crystal; space group; system; method; remark; result
amorphous In-Ga-Zn-O (In:Ga:Zn = 10:1:1); -; O atom (bonded to 2 In, 1 Ga and 1 Zn at 1.91 to 2.32 Å), defect-free, melt-quenched sample 7; HSE06 on r²SCAN geometries; "such values missed their lab check; a learned potential made the glass"; quadrupole coupling C_Q of ¹⁷O -2.50 MHz
a regular Si-O bond near the interface of SiO2 on the polar faces of GaN; -; 1.4 Å into the amorphous SiO2 from interface 2, the N face, (000-1), of GaN against SiO2, total charge 0, reaction: Si-O + H2 → Si-H + H-O; r²SCAN + transition-state theory with a kT/h prefactor; "one path at one site in one model; the bonds that change differ from those named; may include a change elsewhere in the stack; not checked against measurements"; "log10 of the zero-point-corrected forward rate per second (at 125 °C) -26.5; log10 of the zero-point-corrected forward rate per second (at 400 °C) -10.2; log10 of the zero-point-corrected reverse rate per second (at 125 °C) -1.9; log10 of the zero-point-corrected reverse rate per second (at 400 °C) 4.4"
decomposition of AlH(CH3)2* to AlH(CH3)* + CH3* on acac-covered Al/Sc-terminated Al3Sc(111) at 2.5 acac/nm²; -; 2.03 nm² cell, acac: acetylacetonate; optB88-vdW//rev-vdW-DF2; this method puts whole depositions too far uphill; reaction energy (each species adsorbed separately) -0.55 eV
monoclinic zirconium oxide; P21/c; chlorine on the oxygen site adjacent to hydrogen in an interstitial position, charge -1, spin 1/2, on the O site with 3 Zr at a mean 2.09 Å, about C1 symmetry, nucleus: Zr with 7 O at 2.05 to 2.28 Å, 3.17 Å from the atom with the most spin; HSE06; not checked against measurements; "quadrupole coupling eQVzz/h of ⁹¹Zr -8.91 MHz; field-gradient asymmetry η 0.32"
Ga-substituted wurtzite ZnO (cation-site fraction 12.5%) with compensating cation vacancies (cation-site fraction 6.25%); -; no applied stress, one SQS realization with cell contents Zn39Ga6O48; r²SCAN+rVV10; -; "mean Bader charge of Zn 1.29 e; mean Bader charge of Ga 1.92 e; mean Bader charge of O -1.29 e"
bare GaN(10-10); -; etch step PF3(g) → F (on 1 Ga) + PF2 (on 1 Ga and 1 N), with the surface's Ga-N formed, and Ga-N parted (PF3 breaking its P-F bond), 0.99 nm² cell; HSE06-D3(BJ)//r²SCAN+rVV10; not checked against measurements; reaction energy (from the separated reactants to the product) -2.21 eV
glassy TeO2; -; reaction Te-O + NH3 → Te-NH2 + H-O of one molecule with one Te-O bond, a single typical 2.03 Å bond between the attacked Te (bound to 4 O) and the leaving O (bound to 2 Te, bond angle 123°); rev-vdW-DF2 on r²SCAN+rVV10 geometries; "the same calculation in r2SCAN+rVV10 missed its lab check on reaction energies; a learned potential made the glass; other bonds change too; the attacked bond doesn't fully break; the search may have missed a lower form"; reaction energy (from the free gas and the empty glass, negative if favourable) 1.53 eV
β-Si3N4(0001) with 6.0 NH2 and 6.0 NH per nm²; -; "band of the C-O stretch of CO bonded to Ru (the higher in wavenumber of 2 such; one mode per cell) at the reacting site after the step Ru(dmbd)(CO)3 → Ru(dmbd)(CO)2* + CO (dmbd = 2,3-dimethylbutadiene), 1.5 nm² cell"; r²SCAN+rVV10; the product may have lower forms; "mean length of the stretching bonds 1.160 Å; Cartesian force constant between the bond's two atoms (along the bond) 93.3 eV/Å²"
an extra Y atom in hydrogenated amorphous carbon (a-C:H) with 36% H; -; mean over cells' lowest sites; PBEsol on r²SCAN geometries; "not checked against measurements; the glass is a bond-switching model; charge or spin leaves the guest in some cells; inside a band"; transition level above valence band (+2/+1) -0.70 eV
amorphous indium silicon oxide (In:Si = 5:1 in atomic ratio) with interstitial hydrogen; -; 155-atom model no. 6, E_F = E_CBM, chemical potential from ½H2; r2SCAN; "a learned potential made the glass; not checked against measurements; includes a lasting rearrangement of the glass"; formation energy at the most stable site (charge -1, as a hydroxyl beside two trapped electrons) -0.15 eV
ruthenium aluminide; Pm-3m; potassium diffusion via vacancies, on the Ru sublattice, in a pair with one Ru vacancy; r2SCAN; "not checked against measurements; may not be converged with the cell's size"; solute-vacancy binding energy (positive if they attract) 0.70 eV
a 5-atom Sn cluster on monolayer WS2; -; lowest form found, unreacted with the surface; PBEsol; the same calculation in r2SCAN+rVV10 missed its lab check; "binding energy per atom against isolated adatoms (positive if bound) 1.78 eV; energy to detach one atom as an isolated adatom 2.46 eV; energy to split into adsorbed clusters of 3 and 2 atoms 2.92 eV"